Crystal	Symmetry	Case	Theory	Remark	Result
Ru₄Co₇Ni	P3m1	substitutional Pt on the Ru site (site 4 of 4), 8.33% Pt-doped	PBEsol	-	density of states within about 0.4 eV of the Fermi energy 1.159 states/eV per atom; spin polarization near the Fermi level -18.17 %; total magnetization of the cell 29.41 μ_B; largest local magnetic moment (spin contribution) 1.731 μ_B
CaRh₆Ge₃Sb	P-6m2	substitutional Sn on the Ge site, 1/9 substitution	HSE06	-	density of states within about 0.4 eV of the Fermi energy 0.267 states/eV per atom
Cu2GeS3	Imm2	Mg substituting for Cu, 1 in 10	vdW-DF2	-	density of states within about 0.4 eV of the Fermi energy 0.147 states/eV per atom
Sc₄Sb₂AsTe	P2/m	substitutional Bi on the As site, 1/4 substitution	HSE12s	-	density of states within about 0.4 eV of the Fermi energy 0.269 states/eV per atom
Sr₂PdZn₅	P2₁/m	-	HSE06	-	density of states within about 0.4 eV of the Fermi energy 0.401 states/eV per atom
VWRu₆	P-6m2	neutral antisite W on the Ru sublattice (site 2 of 2), 24-site supercell	OFR2	-	density of states within about 0.4 eV of the Fermi energy 0.997 states/eV per atom
Zr₃Ge₂	P4/mbm	neutral vacant Ge site, 30-site supercell	r2SCAN	-	density of states within about 0.4 eV of the Fermi energy 0.766 states/eV per atom
TaPd	P4/nmm	-	SG4	-	density of states within about 0.4 eV of the Fermi energy 0.588 states/eV per atom
CaPdIn₅	P4/mmm	substitutional Mg on the In site (11-fold site), 1/20 substitution	r2SCAN	doubtful	density of states within about 0.4 eV of the Fermi energy 0.309 states/eV per atom
4Ha-NbSe₂	-	-	r2SCAN	-	density of states within about 0.4 eV of the Fermi energy 0.722 states/eV per atom
Mo₅B₃	Fmmm	substitutional S on the B site (10-fold site), 1/12 substitution	HSE06	-	density of states within about 0.4 eV of the Fermi energy 0.439 states/eV per atom
NbPd₅	C2/m	-	optB88-vdW	-	density of states within about 0.4 eV of the Fermi energy 0.826 states/eV per atom
SrPt₂GaGe	P4/nmm	neutral vacant Pt site (4-fold site), 30-site supercell	HSE06	-	density of states within about 0.4 eV of the Fermi energy 0.444 states/eV per atom
D019 Fe₃Ge	P6₃/mmc	substitutional Pd on the Ge site, 1/6 substitution	PBEsol	-	density of states within about 0.4 eV of the Fermi energy 0.899 states/eV per atom; spin polarization near the Fermi level -7.51 %; total magnetization of the cell 38.13 μ_B; largest local magnetic moment (spin contribution) 2.144 μ_B
Y₂NiAl₈	P4/mmm	neutral vacant Al site (site 2 of 3), 33-site supercell	optB88-vdW	-	density of states within about 0.4 eV of the Fermi energy 0.330 states/eV per atom
Ir3Al4	R-3m	neutral Al-on-Ir antisite (11-fold site), 28-atom cell	SG4	-	density of states within about 0.4 eV of the Fermi energy 0.293 states/eV per atom